Calculated properties

[r2SCAN] reduced-density amorphous InGaZnO4 (ρ = 5.53 g cm⁻³), O atom (bonded to 3 In and 1 Zn at 1.96 to 2.25 Å), pristine, quenched model 7 (remark: such values missed their lab check; a learned potential made the glass): oxygen-17 quadrupolar coupling C_Q = 1.54 MHz, asymmetry η_Q of the quadrupole coupling tensor = 0.88
[HSE06 ΔSCF on r²SCAN+rVV10 geometries] amorphous Al2O3 bearing 7.2 fluorine atoms per square nanometer, Al atom (bonded to 2 C, and to F of the surface) of intact adsorbed AlMe3, θ = 0.90 nm⁻² (remark: its lab check passed, but had no case like this; one small patch, and a learned potential made the glass; the surface is metastable, as it has a lower form; partly dissociated, with a bond stretched by over 18%; its calibration, in a metal, may not carry over; at best metastable, as a reacted form is lower; a bond of the surface opens): Al 2p3/2 BE (vs. E_vac of the adsorbate-free surface, one-point calibration to experiment) = 80.69 eV
[detailed balance with unit sticking on r²SCAN+rVV10//rev-vdW-DF2] C2H4 adsorbed on Si-terminated Mo5Si3(110) (remark: the same calculation in rev-vdW-DF2 missed its lab check on binding energies): log10(k_des/s⁻¹) at 200 °C = 0.2, log10(k_des/s⁻¹) at 300 °C = 3.0, log10(k_des/s⁻¹) at 400 °C = 5.0
[r2SCAN] an As dangling bond (backed by two Ga and one In) with added H near the interface of Al2O3 on In0.5Ga0.5As(110), 0.6 Å into the In0.5Ga0.5As from interface 1, the upper (110) face of In0.5Ga0.5As against Al2O3 (remark: one site in one model; one charge is only metastable; a lower structure may be missing; the same calculation in HSE06 missed its lab check): energy of the +1/0 transition level relative to the valence-band edge of In0.5Ga0.5As = -0.36 eV
[r2SCAN] amorphous InGaO_x (In/Ga = 1/5), O atom (bonded to 1 In and 2 Ga at 1.81 to 2.21 Å), pristine, quenched model 2 (remark: such values missed their lab check; a learned potential made the glass): oxygen-17 quadrupolar coupling C_Q = 4.30 MHz, asymmetry η_Q of the quadrupole coupling tensor = 0.71
[optB88-vdW//r²SCAN+rVV10] β-Si3N4(0001) with surface group densities of 6.0 nm⁻² (OH) and 6.0 nm⁻² (NH), reaction O-[C3H9Si]* + Hf(NMe2)4 → O-Hf(NMe2)3* + [C3H9Si]NMe2 (Hf(NMe2)4 = tetrakis(dimethylamido)hafnium) at a full inhibitor layer of (dimethylamino)trimethylsilane (bound by SiMe3(NMe2) + H* → SiC3H9* + C2H7N; 2.0 per nm²), less one molecule per cell,, 1.50 nm² surface unit cell (remark: not checked against measurements; the separated products may be too high; the slab has a lower form): ΔE, separated reactants → separated products = -0.71 eV
[scalar-relativistic MP2] two-atom system of uncharged Ar and Pt in free space, lowest potential curve found, separated-atom asymptote set to zero (remark: not checked against measurements; lacks spin-orbit coupling, which matters here): interaction potential at an internuclear distance of 1.6 Å = 7.978 eV, interaction potential at an internuclear distance of 1.8 Å = 2.340 eV, interaction potential at an internuclear distance of 2 Å = 0.362 eV, interaction potential at an internuclear distance of 2.2 Å = -0.152 eV, interaction potential at an internuclear distance of 2.4 Å = -0.157 eV, interaction potential at an internuclear distance of 2.6 Å = -0.043 eV
[r2SCAN] a-InGaZnO (In:Ga:Zn = 1:3:2), O atom (bonded to 1 In and 2 Ga; 2.65 Å from the defect) at an O vacancy holding two H (charge 0; as two H on metals; the missing O was bonded to 2 Ga and 1 Zn; nearest metals Ga at 1.7 Å, Zn at 2.0 Å, Ga at 2.0 Å, Ga at 3.1 Å and In at 3.4 Å) (remark: such values missed their lab check; a learned potential made the glass): oxygen-17 quadrupolar coupling C_Q = 5.35 MHz, asymmetry η_Q of the quadrupole coupling tensor = 0.64
[r²SCAN-D4//ωB97X-D3(BJ)] the gas-phase dissociative ionization e⁻ + W(CO)5(PH3) → W(CO)5⁺ + PH3 + 2 e⁻ (remark: not checked against measurements): 0 K thermochemical limit for the reaction = 10.18 eV
[PBE0-D3(BJ)//ωB97X-D3(BJ)] gas-phase electron-impact dissociative ionization HfCl4(PH3) + e⁻ → PH3⁺ + HfCl4 + 2e⁻ (remark: not checked against measurements): 0 K thermochemical limit for the reaction = 10.17 eV
[PBEsol ΔSCF on r²SCAN+rVV10 geometries] clean (110) surface of molybdenum, C atom (in C2H6N; bonded to 3 H and N; one of 2 alike) of the adsorbed product of the step SiMe3* → SiMe2* + Me* (earlier: SiMe3(NMe2) dissociates at its bond to NMe2), θ = 0.89 nm⁻² (remark: not checked against measurements; the product may have lower forms): C 1s core-level shift vs. C bound to 3 H and N in gas-phase DMATMS after adding the work function of the adsorbate-free surface = -1.07 eV
[PBEsol] rutile TiO2 with 3 Ge for Ti in 8 formula units, one quasi-random cell, stress-free, space group C2/m (remark: not checked against measurements): calculated band-gap energy = 1.67 eV
[r²SCAN+rVV10//rev-vdW-DF2] dissociation of adsorbed Zn(C2H5)2F into adsorbed Zn(C2H5)2 and F on Ru(0001) (remark: the same calculation in rev-vdW-DF2 missed its lab check; only an estimate, as no saddle converged; a reactant or product has no intact minimum; further bonds break past the saddle): barrier height from the adsorbed reactant to the transition state = 0.36 eV
[ωB97M-V//PBE0-D3(BJ)] gas-phase reaction MgCp(NCO) → MgCp + NCO (remark: not checked against measurements): bond dissociation energy at 298 K (as an enthalpy) = 478.1 kJ mol⁻¹, Gibbs free energy change of the reaction at 298 K and 1 bar = 431 kJ mol⁻¹, Gibbs free energy change of the reaction at 500 K and 1 bar = 398 kJ mol⁻¹, Gibbs free energy change of the reaction at 700 K and 1 bar = 364 kJ mol⁻¹
[HSE06-D3(BJ)//r²SCAN+rVV10] hydroxylated α-cristobalite SiO2(101) (4.9 OH/nm², single silanols), etch step (*O)SiF3 + H2S(g) → *OH + SiF3(SH)(g) (H2S breaking the last Si-O back bond; once the site has reacted with 2 HF), 1.63 nm² supercell: lowest unoccupied eigenvalue of the reacted slab, referenced to the vacuum level, with no gas-phase products present = -1.31 eV
[r²SCAN+rVV10] 2×1-reconstructed Si(001) with rebonded SB steps and no spectator adsorbates, reaction Br* + H* → HBr(g) (recombinative desorption) at two neighbouring rebonded atoms at a step's foot (Si-Br and Si-H), surface cell area 4.73 nm² (remark: not checked against measurements; a structure isn't fully relaxed; other bonds change too; the steps were kept buckled, though a level form with spins is lower in some methods): ΔE to the non-interacting products (reaction energy) = 3.20 eV
[PBEsol] monoclinic (P21/c) ZrO2 with Sc on 6.25% of the cation sites and compensating vacancies on 1.56% of the O sites, clamped to the polar phase's (111) plane at 0% biaxial strain, in its own lowest orientation, one quasi-random Zr30Sc2O63 cell (remark: not checked against measurements; the monoclinic phase is strongly distorted): shortest pseudocubic lattice parameter = 5.083 Å, intermediate pseudocubic lattice parameter = 5.179 Å, pseudocubic long-axis length = 5.383 Å
[ωB97M-V//ωB97X-D3(BJ)] gas-phase fragmentation of the HfCl2(NH3)⁻ anion to Cl⁻ and neutral HfCl(NH3) (remark: not checked against measurements): 0 K dissociation energy = 1.95 eV
[r²SCAN+rVV10] t-Hf0.5Zr0.5O2:Y (P42/nmc) with 12.5% Y on the cation sublattice and 3.12% charge-compensating V_O on the O sublattice, in-plane lattice fixed to the polar phase's (001) plane at +2% biaxial strain, most stable orientation of this phase, one Hf14Zr14Y4O62 special quasirandom structure (remark: the tetragonal cell is distorted, and is tetragonal only on average): mean atomic charge of Y from Bader analysis = 2.27 e, mean atomic charge of Hf from Bader analysis = 2.72 e, mean atomic charge of Zr from Bader analysis = 2.68 e, mean atomic charge of O from Bader analysis = -1.37 e
[r²SCAN+rVV10] bare rutile SnO2(110), etch step HCl(g) → Cl (on 1 Sn) + H (on 1 O) (HCl splitting its H-Cl bond, starting over Sn and O), 1.29 nm² cell (remark: sensitive to the slab's thickness): change in zero-point energy from the separated reactants to the product = 0.15 eV
[r²SCAN+rVV10] one Mn atom on free-standing graphene with a divacancy, at the transition state for passing through: distance of the atom from the monolayer mid-plane = 0.00 Å, net Bader charge of Mn = 1.27 e, Hirshfeld-partitioned spin magnetization on Mn = 3.24 Bohr magnetons, total magnetization = 3 Bohr magnetons, r_min(Mn–C) = 1.85 Å, sheet distortion energy (E_dist) = 2.22 eV
[LAK + Landauer transport] Si-terminated fluorite CoSi2(111) / C11b WSi2(110) junction, lowest layer listed first, 4 and 3 surface cells matched, strain within 2.3%, close-packed rows parallel (remark: the same calculation in r2SCAN missed its lab check on sharp joins of pure metals; an idealized interface; sensitive to the cell, as the crystal has few channels): RA product = 13.4 fΩ m², mean electron reflection coefficient for incidence from the bottom CoSi2 layer = 93.0 %, mean electron reflection probability for incidence from the upper WSi2 = 57.4 %, ballistic Landauer conductance per unit area = 0.05603 ×10¹⁵ S/m²
[PBEsol on rescaled r²SCAN geometries (VASP)] cubic gallium(III) phosphide (F-43m), Se_P at the (111) intrinsic stacking fault, defect charge of +1 (remark: not checked against measurements; uncertain by about 0.005 eV from the potential step across the fault): dopant segregation energy at the site closest to the fault plane, taken from the side of the polar fault with the lower dopant energy, negative values meaning segregation is favored = -0.021 eV
[a collision-limit estimate on r²SCAN-D4//PBE0-D3(BJ)] gas-phase reaction Rh(allyl)(CO)3 → Rh(allyl)(CO)2 + CO (remark: not checked against measurements): maximum possible log10 k∞ at 200 °C, k∞ in s⁻¹ = 10.7, maximum possible log10 k∞ at 300 °C, k∞ in s⁻¹ = 11.9, maximum possible log10 k∞ at 400 °C, k∞ in s⁻¹ = 12.8